An In atom (neighbours O at 2.07, 2.10, 2.10, 2.16 and 2.44 Å; nearest metal In at 3.13 Å; 3.77 Å from the defect) at interstitial H (charge +1; as a hydroxyl; nearest metals Ga at 2.6 Å, Zn at 2.7 Å, In at 2.7 Å, In at 3.0 Å and In at 3.0 Å) in amorphous InGaZnO4 generated with a cooling rate of 270 K/ps was studied in r2SCAN (remark: such values missed their lab check, which had only other elements; a learned potential made the glass; includes a lasting rearrangement of the glass), where its indium-115 quadrupolar coupling C_Q equals 88 MHz and its quadrupole asymmetry parameter η equals 0.50.

Within transition-state theory on RPBE//r²SCAN+rVV10, the etch step (*O)3SiH + HF(g) → (*O)3SiF + H2(g) (HF replacing H) on α-cristobalite SiO2(101) with 4.9 Si-H per nm² (1.63 nm² supercell) (remark: r2SCAN+rVV10 missed its lab check on barriers) is found to have a log₁₀[r(1 Torr, 25 °C)/s⁻¹] for reaction from the gas phase (r per free site) of -22.4, a log₁₀[r(1 Torr, 250 °C)/s⁻¹] for reaction from the gas phase (r per free site) of -11.5 and a log₁₀[r(1 Torr, 600 °C)/s⁻¹] for reaction from the gas phase (r per free site) of -5.7.